formula & method & remark & log10(k∞/k_coll) at 100 °C & log10(k∞/k_coll) at 200 °C & log10(k∞/k_coll) at 300 °C & log10(k∞/k_coll) at 400 °C \\
\hline
the gas-phase ligand exchange VCl4 + Si2H6 → VHCl3 + SiH3SiH2Cl & transition-state theory with Eckart tunneling on ωB97M-V//ωB97X-D3(BJ) & not checked against measurements & -18.9 & -15.8 & -13.9 & -12.4 \\